First-principles data

| crystal | symmetry | method | remark | result |
|---|---|---|---|---|
| Ca3(BO3)2 | P-1 | HSE06 | - | theoretical band-gap energy 5.8 eV |
| K3TlBr4 | I4/mmm | r2SCAN+rVV10 | - | principal component of the electric field gradient at the thallium site 2.30 ×10²¹ V/m²; electric field gradient asymmetry η at the thallium nucleus 0.00 |
| Sr2ScPd4Sb3 | P-4m2 | r²SCAN | - | optical absorption per unit volume of a small spherical particle in water between 400 and 700 nm 21 μm²/μm³; optical absorption per unit volume of a small spherical particle in water between 700 and 1350 nm 8.6 μm²/μm³ |
| V2Sn | I4/mmm | r²SCAN | - | average volume per atom 16 Å^3/atom |
| Cs2MoOS3 | Pnma | r2SCAN+rVV10 | - | E_hull 5 meV per atom; cohesive energy 4.28 eV atom⁻¹; crystallographic density D_x 3.71 g/cc |
| NbV5Mo6 | Immm | r²SCAN | - | interband imaginary permittivity ε″ at 3 eV 23; interband imaginary permittivity ε″ at 5 eV 16 |
| GeS2F12 | Pnnm | r2SCAN+rVV10 | - | theoretical band-gap energy 5.9 eV |
| CuAu6 | R-3m | r²SCAN | - | DOS at the Fermi level (SOC included) 0.28 per eV per atom |
| CaRh4P2 | P4_2/mnm | r²SCAN | - | hyperbolic bandwidth 0.00 eV; interband ε_2 averaged over 800–2500 nm 36 |
| Ba3Au4Sb4 | C2/m | r2SCAN+rVV10 | - | DOS at the Fermi level (SOC included) 0.19 per eV per atom |
| CaCoTeO5 | C2/c | r2SCAN+U | - | size of the spin moment per cobalt atom with spin-orbit interaction included 2.47 Bohr magnetons |
| BaSn2I6 | R-3m | r2SCAN+rVV10 shifted to the HSE06 gap | - | refractive index in the long-wavelength limit 2.36; high-frequency dielectric constant 5.55; refractive index at a wavelength of 589 nm 2.56; long-wavelength birefringence 0.100; double refraction for 589 nm light 0.134; absorption threshold for vertical transitions at α = 1 μm⁻¹ 2.81 eV |
| RhAgIn2 | P4/mmm | r²SCAN | elastically unstable | crystallographic density D_x 10.1 g/cc |
| Ti2TaPd3 | Cmmm | r²SCAN | - | fractional change in magnetic moment per fractional change in volume 3.50; bulk modulus 178 GPa |
| CsAuPb2 | Cmcm | r²SCAN | - | DOS at the Fermi level (SOC included) 0.29 per eV per atom |
| SrPtCuGe2 | I-4m2 | r²SCAN | - | Sr 4d partial density of states at the Fermi level per eV per Sr atom 0.44; Pt 5d partial density of states at the Fermi level per eV per Pt atom 0.42; Cu 3d partial density of states at the Fermi level per eV per Cu atom 0.17; Ge 4s partial density of states at the Fermi level per eV per Ge atom 0.052; Ge 4p partial density of states at the Fermi level per eV per Ge atom 0.47 |